First-principles data

| crystal | case | theory | length of the Ru–Cl bond that is cleaved in the reaction [angstrom] | Mayer bond order of the Ru–Cl bond broken in the reaction | length of the Al–C bond that is cleaved in the reaction [angstrom] | Mayer bond order of the Al–C bond broken in the reaction | r_Ru–C (bond formed during the reaction) [angstrom] | MBO of the Ru–C bond that forms in the reaction |
|---|---|---|---|---|---|---|---|---|
| reactant adduct in the vapor-phase ligand-exchange step Ru(CH3)2Cl2 + Al(CH3)3 → Ru(CH3)3Cl + Al(CH3)2Cl | on the triplet surface | ωB97X-D3(BJ) | 2.42 | 0.63 | 2.03 | 0.77 | 2.52 | 0.33 |